Pd2GaAs (#14) by DFT (r2SCAN) -> states at the Fermi level 0.26 per eV per atom